| Crystal | Case | Theory | Remark | Mean bond length d_Be–P from the defect Be to its 3 nearest P atoms (64-atom host supercell, 1×1×1 k-mesh) [Å] | Mean bond length d_Si–P from the defect Si to its 4 nearest P atoms (64-atom host supercell, 1×1×1 k-mesh) [Å] |
|---|---|---|---|---|---|
| InP (indium phosphide) | defect pair of a substitutional Be impurity at the In site and a substitutional Si impurity at the In site, q = 0, point group Cs | RPBE at r2SCAN's lattice | further local modes may be missing; the cell may be too small | 2.240 | 2.323 |